Calculated properties

Within r²SCAN+rVV10, the (103) surface of La3SiTe2 (Fddd) is found to have a specific surface energy of 0.69 J/m^2. Within r²SCAN+rVV10, the (102) surface of cotunnite-type SrH2 is found to have a specific surface energy of 0.61 J/m^2. The (100) surface of spinel CuCr2S4 was studied in DFT (r2SCAN), where its specific surface energy equals 0.74 J/m^2. The (331) surface of Co2MnSn (Fm-3m) was studied in DFT-PBEsol, where its specific surface energy equals 2.22 J/m^2. The (10-14) surface of Sn4GeTe4Se (R3m) was studied in r²SCAN+rVV10, where its specific surface energy equals 0.40 J/m^2. The (10-13) surface of La3Sb2S (P-3m1) was studied in DFT (r2SCAN), where its specific surface energy equals 0.66 J/m^2. The (10-11) surface of Nd10In3Te3 (P-62m) was studied in DFT (r2SCAN), where its specific surface energy equals 0.83 J/m^2. Within DFT (r2SCAN), the (021) surface of Y2FeCo2 (Cmce) is found to have a specific surface energy of 1.41 J/m^2. The (010) surface of kieserite (MgSO4·H2O) was studied in r²SCAN+rVV10, where its specific surface energy equals 0.82 J/m^2. The (021) surface of AgInI4 (P2/c) was studied in r²SCAN+rVV10, where its specific surface energy equals 0.23 J/m^2. Within DFT (r2SCAN), the (100) surface of orthorhombic Mn2B is found to have a specific surface energy of 2.63 J/m^2. Within r²SCAN+U, the (112) surface of TlBa2Cr2F11 (I4/mmm) is found to have a specific surface energy of 0.46 J/m^2. The (118) surface of TiGa2 (I4_1/amd) was studied in DFT (r2SCAN), where its specific surface energy equals 1.36 J/m^2. Within DFT (r2SCAN), the (310) surface of Zr2S (Pnnm) is found to have a specific surface energy of 1.49 J/m^2. The (0001) surface of Mg3Al2Se6 (R-3m) was studied in DFT (r2SCAN), where its specific surface energy equals 0.03 J/m^2. Within r²SCAN+rVV10, the (10-11) surface of Sc4GeN3 (P6_3/mmc) is found to have a specific surface energy of 1.92 J/m^2.